Task: estimate the r²SCAN+rVV10 result for C13H14Br2 (P-1).
Answer: hole effective mass at 8° from [01−1] 2.5 m_0 and effective mass of holes at 8° to the bc-plane normal 12 m_0

Q: What does r²SCAN+rVV10 give for the cesium rubidium calcium chloride CsRb2CaCl5 (Immm)?
A: The hole effective mass along b is 0.92 m_0 and the hole eff. mass (a direction) is 43 m_0.

Q: What does r2SCAN give for YOF (Pnma)?
A: The hole eff. mass (a direction) is 1.7 m_0, the hole effective mass along b is 3.1 m_0 and the hole mass parallel to the c-axis is 10 m_0.

Task: estimate the r²SCAN+rVV10 result for the bismuth indium aluminum selenide BiIn2AlSe6 (C2/c).
Answer: effective mass of holes at 7° to the bc-plane normal 1.2 m_0, effective mass of holes at 7° to the c-axis 1.4 m_0 and hole effective mass along b 3.0 m_0

Task: estimate the r²SCAN+rVV10 result for NaAg2Br2Cl (Cmc21).
Answer: hole mass parallel to the c-axis 2.2 m_0, hole effective mass along b 2.4 m_0 and hole eff. mass (a direction) 5.5 m_0

Task: estimate the r²SCAN+rVV10 result for C26H46Si2 (P-1).
Answer: effective mass of holes at 3° to the c-axis 3.3 m_0, hole effective mass at 24° from [1−10] 22 m_0 and hole effective mass at 19° from [110] 47 m_0

Q: What does r²SCAN+rVV10 give for LiBaLaCl6 (P-31c)?
A: The hole effective mass in the ab plane is 21 m_0 and the hole mass parallel to the c-axis is 5.3 m_0.

Task: estimate the r²SCAN+rVV10 result for C10H20MgO12 (P-1).
Answer: effective mass of holes at 10° to the a-axis 2.9 m_0 and hole mass 17° off the (010) normal 7.3 m_0

Q: What does r2SCAN give for the cadmium arsenide CdAs (Pbca)?
A: The hole mass parallel to the c-axis is 0.22 m_0, the hole eff. mass (a direction) is 0.44 m_0 and the hole effective mass along b is 0.65 m_0.

Task: estimate the r²SCAN+rVV10 result for the barium cerium zirconium arsenide Ba3Ce2ZrAs6 (C2/m).
Answer: hole effective mass along b 0.81 m_0, hole eff. mass (a direction) 0.81 m_0 and mh* (⊥ ab plane) 1.3 m_0

Q: What does r2SCAN give for the lithium magnesium tin chloride Li2MgSnCl6 (R3)?
A: The hole effective mass in the ab plane is 5.3 m_0 and the hole mass parallel to the c-axis is 5.1 m_0.

Task: estimate the r²SCAN+U result for CrSnTaO6 (P-31c).
Answer: hole effective mass in the ab plane 7.3 m_0 and hole mass parallel to the c-axis 3.8 m_0

Task: estimate the r²SCAN+rVV10 result for intermetallic LiBaBi (P6_3/mmc).
Answer: hole effective mass in the ab plane 0.51 m_0 and hole mass parallel to the c-axis 0.22 m_0

Q: What does r²SCAN+rVV10 give for C8H20Cu4N2O18P4 (P-1)?
A: The hole effective mass at 11° from [011] is 30 m_0 and the effective mass of holes at 6° to the bc-plane normal is 49 m_0.

Q: What does r²SCAN+U give for NiFe2(PO4)2 (P2_1/c)?
A: The hole mass parallel to the c-axis is 28 m_0.

Task: estimate the r2SCAN result for the rubidium potassium mercury oxide RbKHgO2 (I4mm).
Answer: hole effective mass in the ab plane 2.8 m_0 and hole mass parallel to the c-axis 13 m_0

Q: What does r2SCAN give for K2Hf2O5 (Pnna)?
A: The hole eff. mass (a direction) is 2.1 m_0, the hole mass parallel to the c-axis is 26 m_0 and the hole effective mass along b is 42 m_0.

Q: What does r2SCAN give for Sr2Bi2O2Se3 (C2/m)?
A: The effective mass of holes at 13° to the bc-plane normal is 0.25 m_0, the hole effective mass along b is 0.55 m_0 and the effective mass of holes at 13° to the c-axis is 1.4 m_0.

Q: What does r2SCAN give for rhombohedral AgTaO3 (R3c)?
A: The hole effective mass in the ab plane is 2.3 m_0 and the hole mass parallel to the c-axis is 3.8 m_0.

Q: What does r2SCAN give for the lithium terbium oxide LiTbO2 (Pnma)?
A: The hole effective mass along b is 3.0 m_0, the hole eff. mass (a direction) is 4.0 m_0 and the hole mass parallel to the c-axis is 5.8 m_0.

Task: estimate the r2SCAN result for NaSi3BO8 (P-1).
Answer: effective mass of holes at 10° to the b-axis 11 m_0, hole effective mass at 15° from [111] 22 m_0 and hole effective mass at 13° from [10−1] 46 m_0

Task: estimate the r²SCAN+rVV10 result for OsCl2F2 (Cmmm).
Answer: hole mass parallel to the c-axis 0.57 m_0, hole effective mass along b 3.3 m_0 and hole eff. mass (a direction) 30 m_0

Q: What does r2SCAN give for K2Pt(NO2)4Cl2 (P2_1/c)?
A: The effective mass of holes at 13° to the c-axis is 1.9 m_0, the hole effective mass along b is 4.8 m_0 and the effective mass of holes at 13° to the bc-plane normal is 10 m_0.

Q: What does r²SCAN+rVV10 give for C14H18Cl4MoN2 (C2/m)?
A: The hole effective mass at 20° from [101] is 2.6 m_0, the hole effective mass along b is 13 m_0 and the hole effective mass at 23° from [10−1] is 18 m_0.

Task: estimate the r²SCAN+rVV10 result for the cesium copper iridium bromide CsCuIrBr6 (C2).
Answer: effective mass of holes at 2° to the a-axis 3.3 m_0, hole effective mass along b 42 m_0 and hole effective mass at 2° from the normal to the ab plane 49 m_0

Task: estimate the r²SCAN+rVV10 result for WMoTe2Se2 (P-6m2).
Answer: hole effective mass in the ab plane 0.93 m_0 and hole mass parallel to the c-axis 11 m_0

Q: What does r²SCAN+rVV10 give for C4H9NO2 (C2/c)?
A: The mh* (⊥ ab plane) is 1.9 m_0, the hole eff. mass (a direction) is 15 m_0 and the hole effective mass along b is 17 m_0.

Q: What does r²SCAN+rVV10 give for C12H14O2S (P-1)?
A: The effective mass of holes at 2° to the a-axis is 3.5 m_0, the hole mass 16° off the (010) normal is 5.8 m_0 and the hole effective mass at 2° from the normal to the ab plane is 46 m_0.

Q: What does r²SCAN+rVV10 give for the potassium sodium phosphide K5NaP2 (P6_3/mmc)?
A: The hole effective mass in the ab plane is 5.9 m_0 and the hole mass parallel to the c-axis is 4.5 m_0.

Task: estimate the r²SCAN+rVV10 result for RbCdBr2F (P2_1/m).
Answer: hole effective mass along b 2.0 m_0 and hole mass parallel to the c-axis 9.5 m_0

Task: estimate the r2SCAN result for SrSiS3 (C2/m).
Answer: hole effective mass at 29° from [101] 1.2 m_0, hole effective mass along b 1.5 m_0 and hole effective mass at 15° from [10−1] 1.8 m_0

Task: estimate the r²SCAN+rVV10 result for C14H4N2O8Pb2 (C2/c).
Answer: hole effective mass along b 1.9 m_0, hole eff. mass (a direction) 3.2 m_0 and mh* (⊥ ab plane) 7.8 m_0